DFT results

With rev-vdW-DF2, we obtain for atomic phosphorus incorporated interstitially just below the (100)-oriented Rh surface (1.7 P atoms/nm², most stable site 2.15 to 4.3 Å deep) (remark: a host atom moved far off its site) a P height above the topmost atoms of the clean surface of -2.66 Å, a P–Rh nearest-neighbour distance of 2.14 Å and a net Bader charge of P of 0.35 e.